La-doped polar orthorhombic Hf0.5Zr0.5O2 (Pca2₁) with La on 6.25% of cation sites and charge-compensating vacancies on 1.56% of O sites ((001) thin film, in-plane biaxial strain -1%, one Hf15Zr15La2O63 quasirandom supercell, homogeneous ferroelectric switching with the path passing through the tetragonal polymorph) was studied in r2SCAN (remark: not checked against measurements; the tetragonal structure is distorted), where its polarisation switching barrier equals 59.9 meV per formula unit, its ΔE between final and initial polarization states, E_final − E_initial, with dopants kept on their original sites equals 43.6 meV per formula unit and its spontaneous polarization Ps (half the switched charge along c) equals 47.8 μC/cm².
wurtzite ZnO doped with 66.7% Mg on the cation sites ((0001) film, in-plane biaxial strain +1%, a single quasi-random Mg32Zn16O48 configuration, best (lowest) unconstrained path found for reversing P in 48 f.u.) was studied in HSE06 on r²SCAN+rVV10 geometries (remark: not checked against measurements), where its polarisation switching barrier equals 50.3 meV per formula unit.
polar orthorhombic (Pca21) Hf0.5Zr0.5O2 with Nd on 12.5% of the cation sites and compensating vacancies on 3.12% of the O sites (stress-free, one quasi-random Hf14Zr14Nd4O62 cell, uniform polarization reversal with oxygen crossing the cation planes, through Pbcm) was studied in PBEsol (remark: not checked against measurements), where its polarisation switching barrier equals 157.8 meV per formula unit, its ΔE between final and initial polarization states, E_final − E_initial, with dopants kept on their original sites equals 27.3 meV per formula unit and its spontaneous polarization Ps (half the switched charge along c) equals 69.1 μC/cm².
Within r2SCAN, wurtzite AlN with Be on 6.25% of the cation sites and compensating vacancies on 2.08% of the N sites (stress-free, one quasi-random Al45Be3N47 cell, uniform polarization reversal through the layered hexagonal structure) (remark: not checked against measurements) is found to have a polarisation switching barrier of 195.0 meV per formula unit, a ΔE between final and initial polarization states, E_final − E_initial, with dopants kept on their original sites of -0.7 meV per formula unit and a spontaneous polarization Ps (half the switched charge along c) of 130.0 μC/cm².
polar orthorhombic (Pca21) HfO2 with Mg on 3.12% of the cation sites and compensating vacancies on 1.56% of the O sites ((111) film at -3% biaxial strain, one quasi-random Hf31MgO63 cell, uniform polarization reversal with the polar and spacer layers swapping roles) was studied in r²SCAN+rVV10 (remark: not checked against measurements), where its polarisation switching barrier equals 50.2 meV per formula unit, its ΔE between final and initial polarization states, E_final − E_initial, with dopants kept on their original sites equals 30.9 meV per formula unit, its spontaneous polarization Ps (half the switched charge along c) equals 56.1 μC/cm² and its out-of-plane spontaneous polarisation equals 33.9 μC/cm².
wz-GaN:Mg,Hf with 12.5% Mg and 12.5% Hf as percentages of all cation sites (cell relaxed to zero stress, single Ga36Mg6Hf6N48 SQS, lowest-energy polarization inversion path found with no imposed uniformity, 48 f.u.) was studied in HSE06 on r²SCAN+rVV10 geometries (remark: not checked against measurements), where its polarisation switching barrier equals 81.6 meV per formula unit.
Within LDA, polar Pca2₁ HfO2 with cation-site fractions of 12.5% Al and 12.5% Ta (no applied stress, Hf24Al4Ta4O64 quasirandom supercell (one configuration), homogeneous reversal via polar-spacer layer interchange) (remark: not checked against measurements) is found to have a polarisation switching barrier of 53.1 meV per formula unit, a ΔE between final and initial polarization states, E_final − E_initial, with dopants kept on their original sites of 10.4 meV per formula unit and a spontaneous polarization Ps (half the switched charge along c) of 47.5 μC/cm².
Within r²SCAN+rVV10, Sc-doped polar orthorhombic Hf0.5Zr0.5O2 (Pca2₁) with Sc on 6.25% of cation sites and charge-compensating vacancies on 1.56% of O sites ((001) film, in-plane biaxial strain +2%, a single quasi-random Hf15Zr15Sc2O63 configuration, best (lowest) unconstrained path found for reversing P in 32 f.u.) (remark: not checked against measurements; the path passes a structure below both polar states) is found to have a polarisation switching barrier of 14.8 meV per formula unit.
Within PBEsol, Pca2₁ ZrO2 ((111)-oriented film at 0% biaxial strain, lowest unconstrained polarization-switching path found for 32 formula units) (remark: not checked against measurements) is found to have a polarisation switching barrier of 41.7 meV per formula unit.
wurtzite Al0.75Sc0.25N with Ga on 8.33% of the cation sites ((0001) film at +1% biaxial strain, one quasi-random Al32Sc12Ga4N48 cell, uniform polarization reversal through the layered hexagonal structure) was studied in PBEsol (remark: not checked against measurements), where its polarisation switching barrier equals 203.0 meV per formula unit and its ΔE between final and initial polarization states, E_final − E_initial, with dopants kept on their original sites equals 4.3 meV per formula unit.
wurtzite AlN doped with 8.33% B on the cation sites (biaxially strained (-2%) (0001) film, single Al44B4N48 SQS, coherent polarization reversal through the layered hexagonal phase) was studied in r²SCAN+rVV10 (remark: not checked against measurements), where its polarisation switching barrier equals 527.4 meV per formula unit and its ΔE between final and initial polarization states, E_final − E_initial, with dopants kept on their original sites equals 0.0 meV per formula unit.
wurtzite Al0.83Sc0.17N doped with 12.5% Y on the cation sites (stress-free, one Al34Sc8Y6N48 SQS, homogeneous ferroelectric reversal along the path through the layered-hexagonal nonpolar reference) was studied in HSE06 on r²SCAN+rVV10 geometries (remark: not checked against measurements), where its polarisation switching barrier equals 139.0 meV per formula unit.